Q: What does rev-vdW-DF2 give for HCOOH adsorbed on (111)-oriented rhodium after prior adsorption of 1.3 C₅H₅ groups per nm² (periodic surface cell of 1.57 square nanometres)?
A: The d(O_ads–Rh_surf), shortest is 2.19 Å, the longest O-C bond length in the adsorbate is 1.31 Å, the C–H bond length in the adsorbate is 1.10 Å and the O–H bond length in the adsorbate is 1.03 Å.